The reaction Zn(CH3CN)* + CH3CN(g) → Zn(CH3CN)2* at a top Zn atom (originally bonded to 4 F and 1 O) on fluorine-passivated wurtzite ZnO(101̄0) with 11.9 fluorine atoms per nm² (1.34 nm² surface cell) was studied in rev-vdW-DF2//r2SCAN+rVV10 (remark: not checked against measurements; the surface is metastable, as it has a lower form), where its reaction energy of the ligand's uptake equals -0.74 eV. Within ωB97M-V//r2SCAN+rVV10, the reaction Ga(tfac)* + Htfac(g) → Ga(tfac)2* + H* (on O) (tfac = trifluoroacetylacetonate) at a top Ga atom (originally bonded to 3 O) on pristine β-Ga₂O₃(010) (1.37 nm² surface cell) (remark: not checked against measurements; crowded by its periodic images; the surface is metastable, as it has a lower form) is found to have a reaction energy of the ligand's uptake of -2.75 eV. The reaction Sn(acac)* + F* + Sn(acac)2(g) → Sn(acac)2* + SnF(acac)(g) at a top Sn atom (originally bonded to 6 F) on (001)-oriented SnF₄ surface (1.65 nm² surface cell) was studied in r2SCAN+rVV10 (remark: not checked against measurements), where its reaction energy of the ligand's uptake equals -0.11 eV. Within rev-vdW-DF2//r2SCAN+rVV10, the reaction YCl2* + F* + HCl(g) → YCl3* + HF(g) at a top Y atom (originally bonded to 8 F) on (010)-oriented YF₃ surface (1.66 nm² surface cell) (remark: not checked against measurements) is found to have a reaction energy of the ligand's uptake of 0.19 eV. The reaction Hf* + F* + CF3COOH(g) → Hf(CF3COO)* + HF(g) at a top Hf atom (originally bonded to 6 F) on (100)-oriented HfF₄ surface (1.52 nm² surface cell) was studied in HSE06-D3(BJ)//r2SCAN+rVV10 (remark: not checked against measurements), where its reaction energy of the ligand's uptake equals -0.09 eV. The reaction Sn(acac)3* + F* + Sn(acac)2(g) → Sn(acac)4* + SnF(acac)(g) at a top Sn atom (originally bonded to 5 O and 1 F) on fluorinated rutile SnO2(110), with 9.3 F per nm² (1.29 nm² cell) was studied in rev-vdW-DF2//r2SCAN+rVV10 (remark: not checked against measurements; a state may be metastable; crowded by its periodic images; sensitive to the slab's thickness), where its reaction energy of the ligand's uptake equals 0.69 eV. The reaction Ga(CH3)* + F* + CH4(g) → Ga(CH3)2* + HF(g) at a top Ga atom (originally bonded to 5 F) on GaF3(01-12) at its fivefold site (2.01 nm² cell) was studied in rev-vdW-DF2//r2SCAN+rVV10 (remark: not checked against measurements; a state may be metastable), where its reaction energy of the ligand's uptake equals 1.53 eV. The reaction Ti(hfac)2* + F* + Hhfac(g) → Ti(hfac)3* + HF(g) at a top Ti atom (originally bonded to 4 O and 2 F) on fluorinated anatase TiO2(101), with 10.3 F per nm² (1.16 nm² cell) was studied in r2SCAN+rVV10 (remark: not checked against measurements; a state may be metastable; crowded by its periodic images; the last uptake includes an O atom's return to its site), where its reaction energy of the ligand's uptake equals 0.32 eV.